DFT results

the gas-phase reaction Cr(CO)5(NCMe) → Cr(CO)4(NCMe) + CO, NCMe: acetonitrile | PBE0-D3(BJ) | Cr-C bond length to the leaving ligand in the reactant 1.888 Å | total Wiberg-Mayer bond index to the leaving ligand 0.79 | compliance-based force constant of the bond that breaks 233 N/m | Bader fragment charge of the leaving ligand before dissociation -0.23 e | non-ZPE-corrected dissociation energy to fragments in their unrelaxed geometries 187 kJ/mol
gas-phase reaction Cr(C2Me2)(CO)5 → Cr(CO)5 + butyne, C2Me2: 2-butyne, butyne: 2-butyne | PBE0-D3(BJ) | Cr-C bond length to the leaving ligand in the reactant 2.447 Å | total Wiberg-Mayer bond index to the leaving ligand 0.34 | Bader fragment charge of the leaving ligand before dissociation 0.06 e | non-ZPE-corrected dissociation energy to fragments in their unrelaxed geometries 138 kJ/mol
gas-phase reaction Cr(CO)5(PF3) → Cr(CO)4(PF3) + CO | PBE0-D3(BJ) | Cr-C bond length to the leaving ligand in the reactant 1.888 Å | total Wiberg-Mayer bond index to the leaving ligand 0.78 | compliance-based force constant of the bond that breaks 246 N/m | Bader fragment charge of the leaving ligand before dissociation -0.20 e | non-ZPE-corrected dissociation energy to fragments in their unrelaxed geometries 204 kJ/mol